DFT results

1. I4/mmm TiAl3(001) on Cmc21 Gd3GaO6(110): r²SCAN+rVV10 (remark: this method failed a lab check: work of separation) ideal work of separation 1.51 J/m2
2. Pm-3m TbZn(100)/R-3m BaTiF₆(11-20) stack: r²SCAN+rVV10 (remark: this method failed a lab check: work of separation) ideal work of separation 1.71 J/m2
3. Fm-3m Cu(100)/Fm-3m ScSe(100) stack: r²SCAN+rVV10 ideal work of separation 1.49 J/m2, shortest nearest-neighbor distance across the interface 2.52 Å, work function difference (Cu minus ScSe) 1.54 eV
4. Al3Be on amorphous SiO2: r²SCAN (remark: a learned potential made the glass) EWF 3.85 eV, electrode work function (WF) after interface cleavage 4.12 eV, unrelaxed Wad 0.890 J/m2
5. P-1 CaGe₂O₅(010)/Pm-3m SrTiO₃(100) stack: r²SCAN+rVV10 ideal work of separation 1.38 J/m2, shortest nearest-neighbor distance across the interface 1.76 Å, interface dipole 0.586 eV
6. Fd-3m LaRh2(111) on R-3m Sr3P2O8(0001): r²SCAN+rVV10 shortest nearest-neighbor distance across the interface 2.70 Å, interface dipole 1.80 eV
7. BaUSi₂O₈ (Cmcm): r²SCAN magnetic moment 0.00 μB per atom
8. P3121 BeF2(10-11) on F-43m BeTe(110): r²SCAN+rVV10 ideal work of separation 0.407 J/m2, shortest nearest-neighbor distance across the interface 1.61 Å, interface dipole -0.0208 eV
9. double perovskite barium indium niobate: r²SCAN density 6.70 g/cm3, signed distance to the hull of all other phases (positive above) -61 meV/atom, atomisation energy per atom 5.90 eV per atom
10. Fm-3m NiSi₂(110)/F-43m GaP(110): r²SCAN+rVV10 with HSE06 band edges (remark: this method failed a lab check: a barrier's change between two metals on one substrate) Ec − EF at the interface 1.05 eV, EF − Ev at the interface 1.16 eV
11. Fm-3m LaS(100) on Pm-3m PdCu3(100): r²SCAN+rVV10 ideal work of separation 2.17 J/m2, shortest nearest-neighbor distance across the interface 2.57 Å, work function difference (LaS minus PdCu₃) -2.86 eV
12. I4/mmm Rb2CaH4(001) on I4/mmm Ba2SnO4(001): r²SCAN+rVV10 ideal work of separation 0.329 J/m2, shortest nearest-neighbor distance across the interface 2.83 Å, interface dipole 0.353 eV
13. Fm-3m Ag(111)/4H SiC(11-20), coincidence cell 2: r²SCAN+rVV10 with HSE06 band edges (remark: this method failed a lab check: a barrier's change between two metals on one substrate) Ec − EF at the interface 1.68 eV, EF − Ev at the interface 1.46 eV
14. Mo2C (Pbcn): r²SCAN+rVV10 interfacial adhesion work with MgO(001) computed using r2SCAN+rVV10 1.39 J/m2, interfacial energy with MgO(001) (r2SCAN+rVV10) 3.22 J/m2, adhesion-to-cohesion ratio for contact with MgO(001) at the r²SCAN-rVV10 level 0.21
15. In₃GaN₄ (Cm): HSE calculated E_gap 1.01 eV
16. NiSi2 on BeTe(110): r²SCAN with HSE06 band edges (remark: this method failed a lab check: a barrier's change between two contacts on one III–V crystal; this method failed a lab check: a barrier's change between two nitrides or other such compounds on Si or Ge) Ec − EF at the interface 1.74 eV, EF − Ev at the interface 0.665 eV